[GGA-PBEsol] Ga6P2AsSb3 (space group P3m1): reflectance at 589 nm = 42.35 %, refractive index at 589 nm = 4.580, extinction coefficient at 589 nm = 0.800, refractive index at 193 nm = 0.923, extinction coefficient at 193 nm = 2.462
[r²SCAN] ScGeIO6 (space group P312) (remark: doubtful: two programs disagree under PBEsol): reflectance at 589 nm = 19.29 %, refractive index at 589 nm = 2.541, extinction coefficient at 589 nm = 0.237, refractive index at 193 nm = 2.200
[r²SCAN] Cs2PtF5 (space group P4/mmm), same cell size and shape as Fr2PtF5 (remark: doubtful: the k-mesh, or the interpolation on it, may be too coarse): reflectance at 589 nm = 2.838 %, refractive index at 589 nm = 0.718, extinction coefficient at 589 nm = 0.066
[r2SCAN-L] strontium superoxide (SrO4) (space group P2/m), same cell size and shape as CaO4: reflectance at 589 nm = 4.617 %, refractive index at 589 nm = 0.657, extinction coefficient at 589 nm = 0.096, refractive index at 193 nm = 1.889, extinction coefficient at 193 nm = 0.376
[GGA-PBEsol] ZrPtGe2 (space group P4/nmm): reflectance at 589 nm = 64.47 %, refractive index at 589 nm = 3.042, extinction coefficient at 589 nm = 4.232, refractive index at 193 nm = 1.661, extinction coefficient at 193 nm = 2.319
[N12] Hf2CN (space group C2/m): reflectance at 589 nm = 35.35 %, refractive index at 589 nm = 1.238, extinction coefficient at 589 nm = 1.628, refractive index at 193 nm = 2.505, extinction coefficient at 193 nm = 1.987
[LDA] AlB2-type niobium diboride: reflectance at 589 nm = 71.70 %, refractive index at 589 nm = 2.088, extinction coefficient at 589 nm = 4.470, refractive index at 193 nm = 2.480, extinction coefficient at 193 nm = 2.159
[r²SCAN] CoFeBi2O8 (space group Cmmm), at 3 GPa (remark: doubtful: two programs disagree under PBEsol): reflectance at 589 nm = 30.34 %, extinction coefficient at 589 nm = 1.354
[SG4] CuSn2Zn3O6 (space group P4mm): reflectance at 589 nm = 21.59 %, refractive index at 589 nm = 2.660, extinction coefficient at 589 nm = 0.415, refractive index at 193 nm = 1.817, extinction coefficient at 193 nm = 1.289
[r²SCAN] stannite Cu2HgSnSe4, biaxially strained by +2.4% in the (001) plane, cell otherwise fixed: reflectance at 589 nm = 27.79 %, refractive index at 589 nm = 2.712, extinction coefficient at 589 nm = 1.116, refractive index at 193 nm = 2.078, extinction coefficient at 193 nm = 1.734
[GGA-PBEsol] Nb4GaC2P (space group P-6m2), under 1.5 GPa: reflectance at 589 nm = 50.65 %, refractive index at 589 nm = 3.902, extinction coefficient at 589 nm = 2.756, refractive index at 193 nm = 2.222, extinction coefficient at 193 nm = 2.533
[r²SCAN] copper(II) sulfide (CuS) (space group R3m): reflectance at 589 nm = 85.89 %, refractive index at 589 nm = 0.189, extinction coefficient at 589 nm = 1.984, refractive index at 193 nm = 2.515, extinction coefficient at 193 nm = 1.455
[r²SCAN] NbNi2Si (space group Fm-3m) (remark: doubtful: two programs disagree under PBEsol): reflectance at 589 nm = 41.75 %, refractive index at 589 nm = 3.739, extinction coefficient at 589 nm = 1.794, extinction coefficient at 193 nm = 2.105
[GGA-PBEsol] Ag4SiCSe6 (space group Pm): reflectance at 589 nm = 33.17 %, refractive index at 589 nm = 3.325, extinction coefficient at 589 nm = 1.094, refractive index at 193 nm = 1.694, extinction coefficient at 193 nm = 1.712
[MVS] L12 niobium trialuminide: reflectance at 589 nm = 60.11 %, refractive index at 589 nm = 1.330, extinction coefficient at 589 nm = 2.812, refractive index at 193 nm = 2.429, extinction coefficient at 193 nm = 2.748
[r²SCAN] Ba2CdSeO6 (space group Fm-3m): reflectance at 589 nm = 13.88 %, refractive index at 589 nm = 2.156, extinction coefficient at 589 nm = 0.231, refractive index at 193 nm = 2.500, extinction coefficient at 193 nm = 0.361
[r2SCAN+rVV10] Mg2Zr2PdPtIn2 (space group P-4m2): reflectance at 589 nm = 44.64 %, refractive index at 589 nm = 2.643, extinction coefficient at 589 nm = 2.413, refractive index at 193 nm = 1.560, extinction coefficient at 193 nm = 2.249
[GGA-PBEsol] YFeGa (space group P4/nmm), -2% biaxial strain in the (110) plane: reflectance at 589 nm = 51.95 %, refractive index at 589 nm = 2.574, extinction coefficient at 589 nm = 2.942, refractive index at 193 nm = 1.479, extinction coefficient at 193 nm = 1.885
[r²SCAN] V2MoC2 (space group Cmc21), same cell size and shape as V2CrC2: reflectance at 589 nm = 58.05 %, refractive index at 589 nm = 3.285, extinction coefficient at 589 nm = 3.600, refractive index at 193 nm = 2.340, extinction coefficient at 193 nm = 2.316
[r²SCAN] WMoPd4 (space group P4/mmm), +3% shear strain between [001] and [110]: reflectance at 589 nm = 62.74 %, refractive index at 589 nm = 2.384, extinction coefficient at 589 nm = 3.760, refractive index at 193 nm = 1.073, extinction coefficient at 193 nm = 2.419
[HSE06+BSE] lead orthogermanate (Pb2GeO4) (space group I4/mmm), same cell size and shape as Ca2GeO4: reflectance at 589 nm = 22.26 %, refractive index at 589 nm = 2.787
[r²SCAN] Mn2RuGaN (space group P4/mmm): reflectance at 589 nm = 45.42 %, refractive index at 589 nm = 3.275, extinction coefficient at 589 nm = 2.393, refractive index at 193 nm = 1.549, extinction coefficient at 193 nm = 2.370
[GGA-PBEsol] PbGe2SSe2 (space group Imm2), at 2 GPa: reflectance at 589 nm = 62.04 %, refractive index at 589 nm = 5.696, extinction coefficient at 589 nm = 3.896, refractive index at 193 nm = 1.147, extinction coefficient at 193 nm = 1.705
[mBJ] InB3N2P2 (space group Pmm2), -3% biaxial strain in the (010) plane: reflectance at 589 nm = 30.02 %, refractive index at 589 nm = 2.992, extinction coefficient at 589 nm = 1.080, refractive index at 193 nm = 2.118, extinction coefficient at 193 nm = 1.051